DFT results

Formula	Space group	System	experimental value	Method	Remark	Result
Cu2V4O9	P-3c1	-	-	PBE+U	-	largest on-site spin moment 1.540 Bohr magnetons
Zr2HfCN2	I4/mmm	-	-	SevenNet-l3i5 (machine-learned potential)	without LO-TO splitting	ω_max(Γ) 577 cm^-1
PbHfTa2Se8	Cm	-	-	DFT-PBEsol	-	volume 28.0 Å3/atom
ordered CoGe0.25Si0.75	R3	-	-	GFN1-xTB (tight binding)	-	volume 11.6 Å3/atom
HfVN2	P-3m1	-	-	AM05	-	net magnetization 0.24 Bohr magnetons per atom
AgLiTcCl6	R3	-	-	rVV10	-	D(E) averaged from about 0.2 eV below to about 0.2 eV above E_F 1.203 states/eV per atom
GeSSe	-	nanosheet	-	DFT-PBE	doubtful	ionisation energy 6.04 eV
PbSnI6	-	nanosheet, +4.8% biaxial strain in its plane	-	DFT (LDA)	-	EA 5.51 eV
alpha-SnS	Pnma	-	smallest direct gap = 1.3 eV (orthorhombic)	GW (G0W0 from PBE)	-	theoretical direct gap E_g,dir 1.408 eV
HfSSe	P21/m	-	-	DFT (LDA)	-	polycrystalline shear modulus in the Voigt-Reuss-Hill approximation 32.03 GPa; aggregate Young's modulus Y (VRH) 77.74 GPa; Voigt-Reuss-Hill Poisson ratio ν_VRH 0.213
Bi4P2Te5Se	P3m1	-1% biaxial strain in the (10-10) plane	-	MACE-MPA-0 (machine-learned potential)	-	volume 31.9 Å3/atom
In4PAs3	P3m1	-	-	SevenNet-0 (machine-learned potential)	-	frequency of the lowest Γ-point optical mode (negative values denote imaginary frequencies) 34.32 cm^-1